Calculated properties

## LaC8 in P6/mmm, (10-11) surface, 6.3 Å film
hybrid DFT (HSE06) results
calculated E_gap: 0.00 eV